compound  theory  remark  TS Rh···C distance (bond cleavage) [angstrom]  magnitude of the imaginary frequency at the transition state in the rigid-slab approximation [cm⁻¹]  transition-state net Bader charge of the adsorbate [e]  zero-point energy contribution to the forward activation barrier [eV]
reaction Rh(EtCp)* → Rh* + (EtCp)* on Rh(211)  rev-vdW-DF2  an earlier saddle may be higher  2.92  18  -0.11  -0.03